| compound | symmetry | case | theory | remark | result |
|---|---|---|---|---|---|
| tetragonal BeCdSe2 | I-42d, tetragonal | - | HSE06 | - | calculated smallest direct gap 2.813 eV |
| tetragonal Ni2AgSi | P4/mmm, tetragonal | (110) slab, slab thickness = 9.7 Å | LDA | doubtful: it includes the strain energy of another functional's geometry | surface energy 1.73 J/m2 |
| Ga3AlAs2Sb2 | Cm | (010) surface, 4.2 Å film | r2SCAN | - | ionization potential 5.36 eV |
| tetragonal Ti3Co2 | P4/mmm, tetragonal | (110) slab, slab thickness = 6.2 Å | PBEsol | - | work function 4.08 eV |
| trigonal Pt2Si | P31m, trigonal | Ru replacing Pt (Ru_Pt) (11-fold site), 1 in every 18 substituted | PBEsol | - | density of states within about 0.4 eV of the Fermi level 0.289 states/eV per atom |
| tetragonal ScPd5In4 | P4/mmm, tetragonal | neutral O interstitial defect (O_i), 40-site supercell, all Δμ = 0 relative to the elemental phases | MACE-MPA-0 (machine-learned potential) | - | formation energy -3.01 eV |
| Ta5Nb6Pd | Immm | - | MACE-MPA-0 (machine-learned potential) | - | volume 18.0 Å³/atom |
| monoclinic Na2AgTl3S6 | C2/m, monoclinic | - | HSE06 | doubtful: the cell and its end members may not have kept one structure | energy of mixing from AgTlS2 and NaTlS2 in the R-3m structure 1.063 meV/atom |
| rhombohedral In5NP4 | R3m, rhombohedral | (11-20) slab, slab thickness = 8.1 Å | r2SCAN+D3(BJ)-ATM | - | ionization potential 5.49 eV |
| Mg2HgS3 | Fdd2 | - | MACE-MPA-0 (machine-learned potential) | - | bulk modulus 54 GPa |
| tetragonal ordered GaP0.5As0.5 | P4/mmm, tetragonal | - | GFN1-xTB (tight binding) | - | elastic constant C44 24.33 GPa; Poisson's ratio (Hill average) 0.327; longitudinal speed of sound in a polycrystal 4.569 km/s; transverse speed of sound in a polycrystal 2.316 km/s; elastic Debye temperature 289.7 K |
| Cu4Ni2InSn | Imma | - | PET-OMat-S (machine-learned potential) | - | elastic Debye temperature 283.1 K |
| hexagonal Nb3MnSe6 | P6_322, hexagonal | - | HSE06 | - | density of states within about 0.4 eV of the Fermi level 0.301 states/eV per atom; largest spin moment on one atom 4.298 μB |
| tetragonal Ti2MnIr2CuGa2 | P-4m2, tetragonal | neutral antisite Ti on the Cu sublattice (Ti_Cu), 32 atoms per supercell | r2SCAN | - | density of states within about 0.4 eV of the Fermi level 0.491 states/eV per atom; spin polarisation near the Fermi level 8.24 %; net spin moment of the cell 16.45 μB; largest spin moment on one atom 3.618 μB |
| cubic Co3Si | Pm-3m, cubic | neutral Co-site vacancy (V_Co), 32 atoms per supercell | PBEsol | - | density of states within about 0.4 eV of the Fermi level 1.419 states/eV per atom; spin polarisation near the Fermi level -36.72 %; net spin moment of the cell 15.41 μB; largest spin moment on one atom 1.080 μB |
| tetragonal GaP | P4_2/mnm, tetragonal | Se replacing P (Se_P), 1 in every 16 substituted | r2SCAN | - | substitution energy 0.74 eV |